{"compound": "gas-phase dissociation GeH(OMe)⁺ → GeH⁺ + OCH3", "method": "ωB97M-V//ωB97X-D3(BJ)", "remark": "not checked against measurements", "dissociation energy at 0 K [eV]": 2.63}
{"compound": "gas-phase dissociation ZrCpMe⁺ → ZrMe + Cp⁺", "method": "ωB97M-V//ωB97X-D3(BJ)", "remark": "not checked against measurements; a ground state's spin is unsure", "dissociation energy at 0 K [eV]": 7.09}
{"compound": "the gas-phase dissociation Sn(iPr)⁺ → Sn⁺ + iPr", "method": "ωB97M-V//ωB97X-D3(BJ)", "remark": "not checked against measurements", "dissociation energy at 0 K [eV]": 2.34}
{"compound": "gas-phase dissociation SnEt2Cl2⁻ → SnEt2Cl⁻ + Cl", "method": "ωB97M-V//ωB97X-D3(BJ)", "remark": "not checked against measurements", "dissociation energy at 0 K [eV]": 2.91}
{"compound": "the gas-phase dissociation IrCp(N2)⁺ → Ir(N2)⁺ + Cp", "method": "ωB97M-V//ωB97X-D3(BJ)", "remark": "not checked against measurements; far from the other functionals", "dissociation energy at 0 K [eV]": 4.92}
{"compound": "gas-phase dissociation SiMe2(NEt2)⁻ → SiMe2⁻ + NEt2", "method": "ωB97M-V//ωB97X-D3(BJ)", "remark": "not checked against measurements", "dissociation energy at 0 K [eV]": 3.35}
{"compound": "gas-phase dissociation ZrCl2(NEt2)⁺ (rearranged) → ZrCl(NEt2) + Cl⁺", "method": "ωB97M-V//ωB97X-D3(BJ)", "remark": "not checked against measurements; a ground state's spin is unsure", "dissociation energy at 0 K [eV]": 11.96}
{"compound": "H atom loss from gas-phase AlHFCl⁻ to give AlFCl⁻", "method": "ωB97M-V//ωB97X-D3(BJ)", "remark": "not checked against measurements", "dissociation energy at 0 K [eV]": 1.99}
{"compound": "gas-phase dissociation ZrF4(C2H4)⁺ (in loosely held pieces) → ZrF4⁺ + C2H4", "method": "ωB97M-V//ωB97X-D3(BJ)", "remark": "not checked against measurements", "dissociation energy at 0 K [eV]": 4.01}
{"compound": "gas-phase dissociation Ti(NMe2)⁺ → Ti⁺ + NMe2", "method": "ωB97M-V//ωB97X-D3(BJ)", "remark": "not checked against measurements; unsure, as CCSD(T) disagrees", "dissociation energy at 0 K [eV]": 3.48}
{"compound": "gas-phase dissociation InMe3⁺ → InMe2⁺ + CH3", "method": "ωB97M-V//ωB97X-D3(BJ)", "remark": "not checked against measurements", "dissociation energy at 0 K [eV]": 0.49}
{"compound": "gas-phase elimination of an atomic fluorine anion from PFCl2⁻ to leave PCl2", "method": "ωB97M-V//ωB97X-D3(BJ)", "remark": "not checked against measurements", "dissociation energy at 0 K [eV]": 2.78}
{"compound": "reaction BCl2(AsH3)⁺(g) → BCl(AsH3)⁺(g) + Cl(g)", "method": "ωB97M-V//ωB97X-D3(BJ)", "remark": "not checked against measurements", "dissociation energy at 0 K [eV]": 5.25}
{"compound": "H atom loss from gas-phase WHF2⁻ to give WF2⁻", "method": "ωB97M-V//ωB97X-D3(BJ)", "remark": "not checked against measurements; a ground state's spin is unsure", "dissociation energy at 0 K [eV]": 2.65}
{"compound": "gas-phase elimination of an atomic bromine anion from AlBr3(C2H4)⁻ to leave AlBr2(C2H4)", "method": "ωB97M-V//ωB97X-D3(BJ)", "remark": "not checked against measurements", "dissociation energy at 0 K [eV]": 2.36}
{"compound": "gas-phase fragmentation of the YCl3(CO)⁻ anion to YCl3⁻ and neutral CO", "method": "ωB97M-V//ωB97X-D3(BJ)", "remark": "not checked against measurements", "dissociation energy at 0 K [eV]": 0.94}
{"compound": "the gas-phase dissociation CF3CH=CHF⁺ → CF3⁺ + CHF=CH", "system": "parent molecule: (E)-1,3,3,3-tetrafluoropropene", "method": "ωB97M-V//ωB97X-D3(BJ)", "remark": "not checked against measurements", "dissociation energy at 0 K [eV]": 3.07}
{"compound": "the gas-phase dissociation NEtMe⁺ (rearranged) → CH3NCHCH3 + H⁺", "system": "parent molecule: ethylmethylaminyl radical", "method": "ωB97M-V//ωB97X-D3(BJ)", "remark": "not checked against measurements", "dissociation energy at 0 K [eV]": 9.52}
{"compound": "Cl atom loss from gas-phase IrCl(PF3)2⁻ to give Ir(PF3)2⁻", "method": "ωB97M-V//ωB97X-D3(BJ)", "remark": "not checked against measurements", "dissociation energy at 0 K [eV]": 4.16}
{"compound": "gas-phase dissociation ZnCl(NEt2)⁺ → Zn(NEt2)⁺ + Cl", "method": "ωB97M-V//ωB97X-D3(BJ)", "remark": "not checked against measurements", "dissociation energy at 0 K [eV]": 4.11}
{"compound": "gas-phase dissociation Si(SiMe3)Cl2⁻ → Si(SiMe3)Cl⁻ + Cl", "method": "ωB97M-V//ωB97X-D3(BJ)", "remark": "not checked against measurements", "dissociation energy at 0 K [eV]": 4.53}
{"compound": "gas-phase dissociation InH2Ph⁺ → InHPh + H⁺", "method": "ωB97M-V//ωB97X-D3(BJ)", "remark": "not checked against measurements", "dissociation energy at 0 K [eV]": 8.00}
{"compound": "HfCl(OH)⁺ → Cl⁺ + Hf(OH) in the gas phase", "method": "ωB97M-V//ωB97X-D3(BJ)", "remark": "not checked against measurements", "dissociation energy at 0 K [eV]": 11.01}
{"compound": "gas-phase dissociation SiBr(OMe)3⁺ → Si(OMe)3⁺ + Br", "method": "ωB97M-V//ωB97X-D3(BJ)", "remark": "not checked against measurements", "dissociation energy at 0 K [eV]": 0.57}
{"compound": "gas-phase dissociation CoH(CO)4⁻ (rearranged) → Co(CO)4⁻ + H", "method": "ωB97M-V//ωB97X-D3(BJ)", "remark": "not checked against measurements; far from the other functionals; the double hybrid and the other functionals disagree", "dissociation energy at 0 K [eV]": 0.58}
{"compound": "gas-phase dissociation InMe(iBu)⁻ → In(iBu) + CH3⁻", "method": "ωB97M-V//ωB97X-D3(BJ)", "remark": "not checked against measurements", "dissociation energy at 0 K [eV]": 2.43}
{"compound": "gas-phase dissociation B(iPr)Cl2⁻ → B(iPr)Cl⁻ + Cl", "method": "ωB97M-V//ωB97X-D3(BJ)", "remark": "not checked against measurements", "dissociation energy at 0 K [eV]": 4.59}
{"compound": "the gas-phase dissociation BMe2(NMe3)⁺ → BMe2⁺ + NMe3", "method": "ωB97M-V//ωB97X-D3(BJ)", "remark": "not checked against measurements", "dissociation energy at 0 K [eV]": 2.80}
{"compound": "gas-phase dissociation CuCp(thf)⁺ → CuCp + THF⁺", "system": "thf: tetrahydrofuran", "method": "ωB97M-V//ωB97X-D3(BJ)", "remark": "not checked against measurements; the double hybrid and the other functionals disagree", "dissociation energy at 0 K [eV]": 3.79}
{"compound": "WO2H2⁺ → H⁺ + WO2H in the gas phase", "method": "ωB97M-V//ωB97X-D3(BJ)", "remark": "not checked against measurements", "dissociation energy at 0 K [eV]": 5.17}
{"compound": "reaction SiF3(NCO)⁺(g) → SiF2(NCO)⁺(g) + F(g)", "method": "ωB97M-V//ωB97X-D3(BJ)", "remark": "not checked against measurements", "dissociation energy at 0 K [eV]": 3.30}
{"compound": "anion fragmentation (Ga(NCO)2⁻ → Ga(NCO) + NCO⁻, gas phase)", "method": "ωB97M-V//ωB97X-D3(BJ)", "remark": "not checked against measurements", "dissociation energy at 0 K [eV]": 1.69}